reaction intermediate of IrCl(CO)3 + BH3 → IrH(CO)3 + BH2Cl (ligand exchange, gas phase), S = 0, new bonds formed and old bonds not yet broken
functional: PBE0-D3(BJ)//ωB97X-D3(BJ)
remark: not checked against measurements
relative enthalpy at 298 K (vs. separated reactants): -98.1 kJ/mol

product complex of the gas-phase silylation MoH2Cp2 + SiH4 → MoH2(SiH3)Cp + CpH, S = 0
functional: r2SCAN-D4//ωB97X-D3(BJ)
remark: not checked against measurements
relative enthalpy at 298 K (vs. separated reactants): -1.0 kJ/mol